First-principles data

compound	symmetry	method	electronic band gap at the r2SCAN level without SOC [eV]	experiment
monoclinic Ba₂P₇I	P2₁/m, #11	r2SCAN	1.87	-
triclinic C₃₂H₃₆AsClNO₄Rh	P1, #1	r2SCAN	2.93	-
triclinic CsCuS₆ (cesium copper sulfide)	P-1, #2	r2SCAN	1.03	band gap = 2.2 eV
orthorhombic In₄SnTe₇ (indium tin telluride)	Pmn2₁, #31	r2SCAN	1.13	-
orthorhombic SrSnS₂ (strontium tin sulfide)	Pmc2₁, #26	r2SCAN	0.69	-
monoclinic PtC₁₀N₂H₁₀Cl₄	C2/m, #12	r2SCAN	0.99	-
LiSi2BO6	Ibam	r2SCAN	6.00	-
PtIr2(NH3)10Cl10	C2/m	r2SCAN	0.75	-
monoclinic BaTlInAs₂ (barium thallium indium arsenide)	C2/m, #12	r2SCAN	0.16	-
tetragonal SrThV₂O₈ (strontium thorium vanadium oxide)	I-4m2, #119	r2SCAN	3.45	-
orthorhombic Tl₂Cu₂TiTe₄ (thallium copper titanium telluride)	C222, #21	r2SCAN	0.83	-
triclinic C₈H₈BrNO₄S	P-1, #2	r2SCAN	3.88	-
tetragonal RbK₂TaTe₄ (rubidium potassium tantalum telluride)	I-42m, #121	r2SCAN	1.46	-
monoclinic C₂₁H₁₅FO	C2, #5	r2SCAN	2.49	-
BaAg2SnSe3S	P1	r2SCAN	0.51	-
monoclinic Au₂SiTe₃	Cc, #9	r2SCAN	1.08	-
CsBi(CO3)2	C2/c	r2SCAN	4.73	-
tetragonal Ce₂CaPN₅	I4/mcm, #140	r2SCAN	0.62	-
tetragonal PbRbI₂F	P4/mmm, #123	r2SCAN	1.84	-
trigonal KHgAlF₆ (potassium mercury aluminum fluoride)	P-31c, #163	r2SCAN	3.85	-
triclinic KCu₇S₄ (potassium copper sulfide)	P1, #1	r2SCAN	0.70	-
cubic InAgCs₂Cl₆	-	r2SCAN	1.56	-
monoclinic BSF	P2₁/m, #11	r2SCAN	3.29	-
MgCO3	Pnma	r2SCAN	5.40	-